Within DFT (PBEsol), Heusler AlPt2Sc is found to have a net moment of 0.00 μB per atom.
Cs2CuAlCl5F (space group P-1) was studied in DFT (r2SCAN), where its net moment equals 0.00 μB per atom.